{"formula": "BaNbO3", "sg": "Cmcm", "xc": "r2SCAN+rVV10", "bulk modulus K [GPa]": 152}
{"formula": "AlAc3Te6", "sg": "P2_12_12", "xc": "r²SCAN", "bulk modulus K [GPa]": 41}
{"formula": "In5Ru8Hf5 (001)", "sg": "C2/m", "xc": "r²SCAN", "surface energy per unit area [J m-2]": 0.5}
{"formula": "Sc2TiO5", "sg": "Pnma", "xc": "HSE", "calculated band gap [eV]": 4.9}
{"formula": "dinickel silicide", "sg": "P-62m", "xc": "r²SCAN", "bulk modulus K [GPa]": 216, "measured": "Ni2Si (Pbnm, Pnma): bulk modulus 147 GPa (third-order Birch-Murnaghan fit to 75 GPa, X-ray diffraction)"}
{"formula": "ZnBe4Pd", "sg": "F-43m", "case": "hydrogen at an interstitial site (H_i)", "xc": "r²SCAN", "remark": "in a cell of 24 atoms", "binding energy Eb of one inserted H atom [eV]": -1.12, "volume change on inserting one H atom [Å³]": 4.6}
{"formula": "Mo2Ti3Pt2N4 (01-14)", "sg": "P-3m1", "case": "slab: large", "xc": "r²SCAN", "DFT-r2SCAN adsorption energy of atomic hydrogen [eV]": -0.56, "OH adsorption energy using the regularized-restored SCAN (r²SCAN) functional [eV]": -1.19, "ΔE(H*) − ΔE(OH*) computed with r2SCAN [eV]": 0.63}
{"formula": "Ba2Bi", "sg": "I4/mmm", "case": "(110) surface", "xc": "GGA-PBEsol", "surface energy per unit area [J m-2]": 0.5}